We ran PBEsol on AlMn₃Cr₂ (space group #123) and found that its lattice constant a is 2.796 Å, its lattice constant c is 8.507 Å, its density is 7.383 g/cm³, its mean distance to the nearest neighbour is 2.390 Å and its shortest distance between two atoms is 2.344 Å.
When the (100) AgMgSr₆ surface (space group #139) (5.7 Å film) is calculated with MACE-MPA-0 (machine-learned potential), the surface energy is 0.31 J/m².
When Pt₃TiCa₂Si₄ (space group #21) is calculated with HSE06, the density of states within about 0.4 eV of the Fermi level is 0.368 states/eV per atom.
We ran r²SCAN on the (100) PdTa₈ surface (space group #139) (19.3 Å film) and found that its mean distance to the nearest neighbour is 2.800 Å, its distance between the film's outermost nuclei is 17.57 Å and its shortest distance between two atoms is 2.756 Å.
When neutral interstitial germanium (Geᵢ) in ordered Sn₀.₁₂₅Ge₀.₈₁₂₅Si₀.₀₆₂₅ (space group #8) (32-atom cell) is calculated with r²SCAN, the largest shift of a host atom is 1.579 Å.
We ran HSE06 on the (11-20) surface of NaLiBe2As2 (space group P-3m1) (7.6 Å film) and found that its mean distance to the nearest neighbour is 2.391 Å, its distance between the film's outermost nuclei is 5.805 Å and its shortest distance between two atoms is 2.174 Å.
When a neutral vacant lanthanum site (VLa) (next to 6 P) in ordered LaP₀.₈Sb₀.₂ (space group #12) (30-atom cell, from the pure elements) is calculated with r²SCAN+SOC (remark: doubtful: it includes the strain energy of another functional's geometry), the defect formation energy is 7.42 eV.
We ran HSE06 on the (100) surface of BaSrMg2Bi4 (space group I4mm) (4.6 Å film) and found that its theoretical smallest direct gap is 0.785 eV.
We ran HSE06 on Al₃PtNb₂ (space group #194) and found that its density of states within about 0.4 eV of the Fermi level is 0.306 states/eV per atom.
We ran HSE12s on the (11-20) surface of BaTiH4 (space group R-3m) (3.4 Å film) (remark: doubtful: it includes the strain energy of another functional's geometry) and found that its surface energy is 0.17 J/m².
We ran optB86b-vdW on a sheet of HfZrNbS6 (space group P312) (2 layers) and found that its density of states within about 0.2 eV of the Fermi level is 0.502 states/eV per atom.
When ZnPd₂Ti (space group #139) is calculated with r²SCAN+D3(BJ), the energy of formation is -0.65 eV per atom.
We ran PBEsol on YLaP₂ (space group #166) and found that its theoretical band gap is 0.00 eV.
When SrPt2GaGe (space group P4/nmm) is calculated with r²SCAN, the density of states within about 0.2 eV of the Fermi level is 0.517 states/eV per atom.
When ZnLa₂Ca (space group #99) is calculated with HSE06, the density of states within about 0.2 eV of the Fermi level is 1.016 states/eV per atom and the mean Fermi velocity is 3.215 10⁵ m/s.
When lead replacing bismuth (PbBi) in MnBi₂Pd₃O₈ (space group #2) (1 in 4) is calculated with HSE06, the density of states within about 0.4 eV of the Fermi level is 0.038 states/eV per atom, the spin polarisation near the Fermi level is 29.56 %, the net spin moment of the cell is 5 μB and the largest spin moment on one atom is 2.796 μB.
We ran r²SCAN on a neutral vacant silver site (VAg) in AgBa₆N (space group #148) (32-atom cell) and found that its mean outward shift of the defect site's first shell of neighbours is 0.043 Å and its largest shift of a host atom is 0.088 Å.
When Ti₆C₃O₂ (space group #12) is calculated with r²SCAN, the volume is 10.8 Å³ per atom.
When PbSnNb (space group #9) is calculated with optB88-vdW (remark: doubtful: it includes the strain energy of another functional's geometry), the energy of formation is 0.02 eV per atom.
When the (100) ordered Cd₀.₈Zn₀.₂S surface (space group #44) (4.0 Å film) is calculated with HSE06, the theoretical band gap is 3.23 eV.
When Sn₄Ca₃SrO₁₂ (space group #6) is calculated with r²SCAN, the lattice constant a is 5.567 Å, the lattice constant b is 7.949 Å and the lattice constant c is 5.700 Å.
When a neutral Fe vacancy in EuFe2P2 (space group I4/mmm) (25-atom cell, from the pure elements) is calculated with PBEsol, the defect formation energy is 1.65 eV.
When MnAg₂F₆ (space group #12) is calculated with PBE0, the theoretical widest gap near the Fermi level is 3.473 eV, the theoretical gap between filled and empty levels is 3.473 eV and the largest spin moment on one atom is 2.738 μB.
When ordered Si₀.₅Sn₀.₅ (space group #156) is calculated with N12, the theoretical widest gap near the Fermi level is 0.351 eV and the theoretical gap between filled and empty levels is 0.351 eV.
When the (100) GaAg₂BaGe surface (space group #129) (6.8 Å film) is calculated with HSE06, the theoretical band gap is 0.00 eV.
When the (11-20) surface of Ga3AlAs4 (space group P3m1) (8.0 Å film) is calculated with PBEsol, the surface energy is 0.62 J/m².
We ran PET-OMAD-S+D3(BJ) (machine-learned potential) on Zn₃Cd₂MgSe₆ (space group #8) and found that its shear modulus (Hill average) is 18.70 GPa, its Young's modulus (Hill average) is 50.76 GPa and its Poisson's ratio (Hill average) is 0.358.
When the (100) Fe₂Nd₂O₃Se₂ surface (space group #139) (3.9 Å film) is calculated with r²SCAN, the largest spin moment on one atom is 3.249 μB.
When a 2D sheet of HfTeSe₄ (space group #12) (3 layers) is calculated with r²SCAN+D3(BJ), the mean distance to the nearest neighbour is 2.701 Å, the height between the outermost atoms is 15.51 Å and the mean spacing of the layers is 6.158 Å.
When Cr₂Tl₂BaO₈ (space group #166) is calculated with DD-r²SCANH, the theoretical widest gap near the Fermi level is 4.340 eV and the theoretical gap between filled and empty levels is 4.340 eV.
When the (010) Pd₂Nb surface (space group #71) (7.8 Å film) is calculated with HSE03 (remark: doubtful: it includes the strain energy of another functional's geometry), the surface energy is 2.39 J/m².
When palladium replacing silicon (PdSi) (site 1 of 2) in alpha-silicon nitride (1 in 12) is calculated with r²SCAN+D3(BJ)-ATM (remark: doubtful: it includes the strain energy of another functional's geometry), the substitution energy is 8.44 eV.